Computed values

Formula, Case, Theory, Remark, Result
the gas-phase protolysis Co(acac)2 + CH3OH → Co(CH3O)(acac) + Hacac, "Hacac: acetylacetone (enol), acac: acetylacetonate", PBE0-D3(BJ)//ωB97X-D3(BJ), the same calculation in ωB97M-V missed its lab check on transition metals' reaction enthalpies, enthalpy change from reactants to products at 298 K 116.9 kJ mol⁻¹
protolytic ligand substitution of RuF₅(g) with HN(CH₃)₂(g) that produces Ru(N(CH₃)₂)F₄(g) and releases HF(g), -, CCSD(T)//ωB97X-D3(BJ), the same calculation in ωB97M-V missed its lab check on transition metals' reaction enthalpies, enthalpy change from reactants to products at 298 K -183.0 kJ mol⁻¹
gas-phase ligand exchange between WBr₅ and AlCl₃ to form WBr₄Cl and AlBrCl₂, -, ωB97M-V//ωB97X-D3(BJ), not checked against measurements; strong spin-orbit coupling is left out, enthalpy change from reactants to products at 298 K 0.5 kJ mol⁻¹; reaction Gibbs energy Δ_rG at 100 °C and 1 bar -3.7 kJ mol⁻¹; reaction Gibbs energy Δ_rG at 200 °C and 1 bar -4.9 kJ mol⁻¹; reaction Gibbs energy Δ_rG at 300 °C and 1 bar -6.2 kJ mol⁻¹; reaction Gibbs energy Δ_rG at 400 °C and 1 bar -7.4 kJ mol⁻¹
gas-phase reaction Hf(MeCp)2(CH3)2 + cyclo[OSiH2OSiH2] → Hf(OSiH2OSiH2(cyclo[C(CH3)CHCHCHCH]))(MeCp)(CH3)2, second reactant: a molecular model of a siloxane ring of two Si; surface modeled: silica, r2SCAN-D4//ωB97X-D3(BJ), not checked against measurements, enthalpy change from reactants to products at 298 K -59.3 kJ mol⁻¹
gas-phase reaction Cu(Me-amd) + CH₃ → Cu(CH₃NC(CH₃)NCH₂) + CH₄, "Me-amd: N,N'-dimethylacetamidinate", PW6B95-D3(BJ)//ωB97X-D3(BJ), the same calculation in ωB97M-V missed its lab check on transition metals' reaction enthalpies, enthalpy change from reactants to products at 298 K -118.3 kJ mol⁻¹
the gas-phase oxidative addition Ir(acac)(CO) + PH3 → IrH(acac)(PH2)(CO), acac: acetylacetonate, PBE0-D3(BJ)//ωB97X-D3(BJ), the same calculation in ωB97M-V missed its lab check on transition metals' reaction enthalpies, enthalpy change from reactants to products at 298 K -211.5 kJ mol⁻¹
the gas-phase oxidative addition Mo(CH2CHCH2)Cp(CO) + HI → MoH(CH2CHCH2)CpI(CO), -, r2SCAN-D4//ωB97X-D3(BJ), the same calculation in ωB97M-V missed its lab check on transition metals' reaction enthalpies; the path may end in a higher isomer of the product, enthalpy change from reactants to products at 298 K -152.5 kJ mol⁻¹
gas-phase protolysis Rh(EtCp)(chd) + N2H4 → Rh(NH2NH)(chd) + EtCpH, "EtCpH: 1-ethylcyclopentadiene, chd: 1,3-cyclohexadiene", r2SCAN-D4//ωB97X-D3(BJ), the same calculation in ωB97M-V missed its lab check on transition metals' reaction enthalpies, enthalpy change from reactants to products at 298 K 133.2 kJ mol⁻¹